Calculated properties

Crystal & System & Method & Remark & Result \\
\hline
amorphous In-Ga-Zn oxide (In:Ga:Zn = 2:2:1) & O atom (bonded to 3 In and 1 Ga; to 2 In and 1 Ga without the defect; 2.52 Å from the defect) at interstitial H (charge -1; as H on metal; nearest metals In at 1.9 Å, In at 2.0 Å, Zn at 2.5 Å, Ga at 2.7 Å and Zn at 3.1 Å) & r2SCAN & not checked against measurements; a learned potential made the glass; usually not the lowest form at this charge; includes a lasting rearrangement of the glass; without the cell's charged background, about 0.2 eV higher per unit of positive charge; with the core hole its sign may differ & initial-state O 1s binding-energy shift (relative to its element's mean in the defect-free film) 0.05 eV; initial-state O 1s binding-energy shift (relative to the same atom without the defect) 0.23 eV \\
amorphous InGaZnO_x (In/Ga/Zn molar ratio 1/2/1) & O atom (bonded to 3 Ga; 3.84 Å from the defect) at interstitial H (charge -1; as a hydroxyl; nearest metals Ga at 2.3 Å, In at 2.4 Å, Ga at 2.6 Å, Zn at 2.6 Å and In at 2.6 Å) & r2SCAN & not checked against measurements; a learned potential made the glass; metals trap two of the electrons, and in HSE06 such forms are almost never as stable as charge +1; includes a lasting rearrangement of the glass; without the cell's charged background, about 0.2 eV higher per unit of positive charge; with the core hole its sign may differ & initial-state O 1s binding-energy shift (relative to its element's mean in the defect-free film) 0.41 eV; initial-state O 1s binding-energy shift (relative to the same atom without the defect) -0.25 eV \\
non-crystalline InGaZnO$_{4}$ & O atom (bonded to 3 In; 3.24 Å from the defect) at interstitial H (charge +1; as a hydroxyl; nearest metals In at 2.6 Å, In at 2.6 Å, In at 2.8 Å, Ga at 3.3 Å and In at 3.3 Å) & r2SCAN & not checked against measurements; a learned potential made the glass; without the cell's charged background, about 0.2 eV higher per unit of positive charge; with the core hole its sign may differ & initial-state O 1s binding-energy shift (relative to its element's mean in the defect-free film) -0.34 eV; initial-state O 1s binding-energy shift (relative to the same atom without the defect) 0.09 eV \\
amorphous InGaZnO_x (In/Ga/Zn molar ratio 1/3/2) & O atom (bonded to 1 Ga and 2 Zn; 3.33 Å from the defect) at an O vacancy (charge 0; the missing O was bonded to 3 Ga; nearest metals Ga at 1.4 Å, Ga at 1.6 Å, Ga at 3.3 Å, Zn at 3.3 Å and Zn at 3.3 Å) & r2SCAN & not checked against measurements; a learned potential made the glass; with the core hole its sign may differ & initial-state O 1s binding-energy shift (relative to its element's mean in the defect-free film) -0.12 eV; initial-state O 1s binding-energy shift (relative to the same atom without the defect) -0.13 eV \\
amorphous In-Ga mixed oxide with a molar In-to-Ga ratio of 2:1 & O atom (bonded to 3 In and 1 Ga; 2.82 Å from the defect) at an O vacancy holding two H (charge 0; as two H on metals; the missing O was bonded to 3 In and 1 Ga; nearest metals Ga at 1.9 Å, In at 2.2 Å, In at 2.3 Å, In at 2.5 Å and In at 3.4 Å) & r2SCAN & not checked against measurements; a learned potential made the glass; with the core hole its sign may differ & initial-state O 1s binding-energy shift (relative to its element's mean in the defect-free film) 0.31 eV; initial-state O 1s binding-energy shift (relative to the same atom without the defect) -0.03 eV \\
amorphous Ga2O3 & O atom (bonded to 3 Ga; 3.23 Å from the defect) at interstitial H (charge +1; as a hydroxyl; nearest metals Ga at 2.2 Å, Ga at 2.3 Å, Ga at 2.6 Å, Ga at 2.9 Å and Ga at 2.9 Å) & r2SCAN & not checked against measurements; a learned potential made the glass; includes a lasting rearrangement of the glass; without the cell's charged background, about 0.2 eV higher per unit of positive charge; with the core hole its sign may differ & initial-state O 1s binding-energy shift (relative to its element's mean in the defect-free film) 0.32 eV; initial-state O 1s binding-energy shift (relative to the same atom without the defect) -0.34 eV \\
amorphous InGaZnO_x (In/Ga/Zn molar ratio 2/1/1) & O atom (bonded to 3 In; 3.58 Å from the defect) at an O vacancy holding one H (charge +1; as H on metal; the missing O was bonded to 3 In and 1 Zn; nearest metals In at 1.9 Å, In at 2.2 Å, In at 2.3 Å, Ga at 3.5 Å and Zn at 3.5 Å) & r2SCAN & not checked against measurements; a learned potential made the glass; includes a lasting rearrangement of the glass; without the cell's charged background, about 0.2 eV higher per unit of positive charge; with the core hole its sign may differ & initial-state O 1s binding-energy shift (relative to its element's mean in the defect-free film) -0.18 eV; initial-state O 1s binding-energy shift (relative to the same atom without the defect) 0.15 eV \\
amorphous Ga-Zn mixed oxide with a molar Ga-to-Zn ratio of 1:5 & O atom (bonded to 2 Ga and 1 Zn; 3.36 Å from the defect) at an O vacancy (charge 0; the missing O was bonded to 1 Ga and 3 Zn; nearest metals Zn at 1.3 Å, Zn at 1.6 Å, Zn at 1.8 Å, Ga at 2.3 Å and Zn at 3.3 Å) & r2SCAN & not checked against measurements; a learned potential made the glass; with the core hole its sign may differ & initial-state O 1s binding-energy shift (relative to its element's mean in the defect-free film) -0.03 eV; initial-state O 1s binding-energy shift (relative to the same atom without the defect) -0.04 eV \\
amorphous In-Ga-Zn oxide (In:Ga:Zn = 3:1:2) & O atom (bonded to 3 In; to 3 In and 1 Zn without the defect; 2.11 Å from the defect) at an O vacancy holding one H (charge -1; as H on metal; the missing O was bonded to 2 In, 1 Ga and 1 Zn; nearest metals Zn at 1.9 Å, Ga at 2.0 Å, In at 2.1 Å, In at 2.4 Å and Ga at 3.4 Å) & r2SCAN & not checked against measurements; a learned potential made the glass; it may ionize in a larger cell; metals trap two of the electrons, and in HSE06 such forms are almost never as stable as charge +1; without the cell's charged background, about 0.2 eV higher per unit of positive charge; with the core hole its sign may differ & initial-state O 1s binding-energy shift (relative to its element's mean in the defect-free film) -0.23 eV; initial-state O 1s binding-energy shift (relative to the same atom without the defect) -0.33 eV \\
amorphous In-Ga-Zn oxide (In:Ga:Zn = 10:1:1) & O atom (bonded to 2 In, 1 Ga and 1 Zn; 3.91 Å from the defect) at interstitial H (charge +1; as a hydroxyl; nearest metals In at 2.5 Å, In at 2.7 Å, Ga at 2.7 Å, In at 2.8 Å and In at 2.9 Å) & r2SCAN & not checked against measurements; a learned potential made the glass; includes a lasting rearrangement of the glass; without the cell's charged background, about 0.2 eV higher per unit of positive charge; with the core hole its sign may differ & initial-state O 1s binding-energy shift (relative to its element's mean in the defect-free film) 0.33 eV; initial-state O 1s binding-energy shift (relative to the same atom without the defect) 0.08 eV \\
amorphous In-Ga mixed oxide with a molar In-to-Ga ratio of 1:2 & O atom (bonded to 1 In and 2 Ga; to 2 In and 2 Ga without the defect; 3.11 Å from the defect) at an O vacancy (charge +2; the missing O was bonded to 4 In; nearest metals In at 2.0 Å, In at 2.2 Å, In at 2.5 Å, Ga at 3.2 Å and In at 3.5 Å) & r2SCAN & not checked against measurements; a learned potential made the glass; includes a lasting rearrangement of the glass; without the cell's charged background, about 0.2 eV higher per unit of positive charge; with the core hole its sign may differ & initial-state O 1s binding-energy shift (relative to its element's mean in the defect-free film) 0.18 eV; initial-state O 1s binding-energy shift (relative to the same atom without the defect) -0.16 eV \\
amorphous InGaZnO_x (In/Ga/Zn molar ratio 5/1/3) & O atom (neighbours Ga at 1.83 Å (which has 4 O), In at 2.03 Å (5 O), In at 2.15 Å (6 O)), defect-free, quenched sample 3 & r2SCAN & not checked against measurements; a learned potential made the glass & initial-state O 1s binding-energy shift (relative to its element's mean in the defect-free film) -0.36 eV \\
amorphous InGaZnO_x (In/Ga/Zn molar ratio 2/1/3) & O atom (bonded to 2 In and 2 Zn; 3.31 Å from the defect) at interstitial H (charge -1; as H on metal; nearest metals Ga at 1.7 Å, Zn at 2.0 Å, Zn at 2.4 Å, Zn at 2.8 Å and Zn at 3.2 Å) & r2SCAN & not checked against measurements; a learned potential made the glass; usually not the lowest form at this charge; without the cell's charged background, about 0.2 eV higher per unit of positive charge; with the core hole its sign may differ & initial-state O 1s binding-energy shift (relative to its element's mean in the defect-free film) 0.31 eV; initial-state O 1s binding-energy shift (relative to the same atom without the defect) -0.05 eV \\
amorphous InGaZnO_x (In/Ga/Zn molar ratio 2/1/2) & O atom (bonded to 3 In; 3.59 Å from the defect) at an O vacancy holding one H (charge +1; as H on metal; the missing O was bonded to 1 In, 1 Ga and 1 Zn; nearest metals Ga at 1.6 Å, Zn at 2.0 Å, In at 2.4 Å, Zn at 3.5 Å and Zn at 3.7 Å) & r2SCAN & not checked against measurements; a learned potential made the glass; without the cell's charged background, about 0.2 eV higher per unit of positive charge; with the core hole its sign may differ & initial-state O 1s binding-energy shift (relative to its element's mean in the defect-free film) -0.48 eV; initial-state O 1s binding-energy shift (relative to the same atom without the defect) 0.22 eV \\
amorphous Ga-Zn mixed oxide with a molar Ga-to-Zn ratio of 1:2 & O atom (bonded to 2 Ga and 2 Zn; 3.18 Å from the defect) at an O vacancy holding two H (charge +2; as one H on metal and a hydroxyl; the missing O was bonded to 2 Ga and 1 Zn; nearest metals Ga at 1.8 Å, Ga at 1.9 Å, Zn at 2.3 Å, Zn at 2.7 Å and Zn at 3.6 Å) & r2SCAN & not checked against measurements; a learned potential made the glass; without the cell's charged background, about 0.2 eV higher per unit of positive charge; with the core hole its sign may differ & initial-state O 1s binding-energy shift (relative to its element's mean in the defect-free film) 0.40 eV; initial-state O 1s binding-energy shift (relative to the same atom without the defect) 0.15 eV \\
amorphous InGaZnO_x (In/Ga/Zn molar ratio 4/2/3) & O atom (neighbours Zn at 2.02 Å (which has 4 O), Zn at 2.05 Å (4 O), Zn at 2.11 Å (4 O), In at 2.13 Å (5 O); 2.62 Å from the defect) at an O vacancy (charge 0; the missing O was bonded to 2 In, 1 Ga and 1 Zn; nearest metals In at 1.7 Å, Zn at 1.9 Å, In at 2.5 Å, Ga at 2.6 Å and Zn at 3.5 Å) & r2SCAN & not checked against measurements; a learned potential made the glass; it may ionize in a larger cell; with the core hole its sign may differ & initial-state O 1s binding-energy shift (relative to its element's mean in the defect-free film) 0.07 eV; initial-state O 1s binding-energy shift (relative to the same atom without the defect) 0.35 eV \\
amorphous InGaZnO_x (In/Ga/Zn molar ratio 4/1/1) & O atom (bonded to 4 In; 1.79 Å from the defect) at an O vacancy (charge +2; the missing O was bonded to 2 In and 2 Zn; nearest metals In at 2.0 Å, Zn at 2.4 Å, In at 2.7 Å, Zn at 2.8 Å and In at 3.4 Å) & r2SCAN & not checked against measurements; a learned potential made the glass; includes a lasting rearrangement of the glass; without the cell's charged background, about 0.2 eV higher per unit of positive charge; with the core hole its sign may differ & initial-state O 1s binding-energy shift (relative to its element's mean in the defect-free film) 0.39 eV; initial-state O 1s binding-energy shift (relative to the same atom without the defect) 0.74 eV \\
amorphous InGaZnO_x (In/Ga/Zn molar ratio 1/1/4) & O atom (bonded to 1 In, 1 Ga and 1 Zn; 2.95 Å from the defect) at an O vacancy holding one H (charge -1; as H on metal; the missing O was bonded to 1 In and 2 Zn; nearest metals Zn at 1.9 Å, Zn at 1.9 Å, In at 2.5 Å, Zn at 3.0 Å and Ga at 3.1 Å) & r2SCAN & not checked against measurements; a learned potential made the glass; metals trap two of the electrons, and in HSE06 such forms are almost never as stable as charge +1; includes a lasting rearrangement of the glass; without the cell's charged background, about 0.2 eV higher per unit of positive charge; with the core hole its sign may differ & initial-state O 1s binding-energy shift (relative to its element's mean in the defect-free film) -0.35 eV; initial-state O 1s binding-energy shift (relative to the same atom without the defect) 0.10 eV \\
amorphous In-Ga mixed oxide with a molar In-to-Ga ratio of 1:1 & O atom (bonded to 3 In and 1 Ga; 3.70 Å from the defect) at interstitial H (charge +1; as a hydroxyl; nearest metals Ga at 2.4 Å, Ga at 2.5 Å, In at 2.5 Å, In at 2.6 Å and Ga at 3.1 Å) & r2SCAN & not checked against measurements; a learned potential made the glass; without the cell's charged background, about 0.2 eV higher per unit of positive charge; with the core hole its sign may differ & initial-state O 1s binding-energy shift (relative to its element's mean in the defect-free film) -0.19 eV; initial-state O 1s binding-energy shift (relative to the same atom without the defect) 0.00 eV \\
amorphous InGaZnO_x (In/Ga/Zn molar ratio 2/3/1) & O atom (bonded to 2 In and 1 Ga; to 3 In and 1 Ga without the defect; 2.32 Å from the defect) at an O vacancy holding two H (charge 0; as two H on metals; the missing O was bonded to 1 In and 2 Ga; nearest metals Ga at 1.8 Å, In at 2.1 Å, Ga at 2.5 Å, Zn at 3.3 Å and Ga at 3.4 Å) & r2SCAN & not checked against measurements; a learned potential made the glass; with the core hole its sign may differ & initial-state O 1s binding-energy shift (relative to its element's mean in the defect-free film) 0.12 eV; initial-state O 1s binding-energy shift (relative to the same atom without the defect) 0.06 eV \\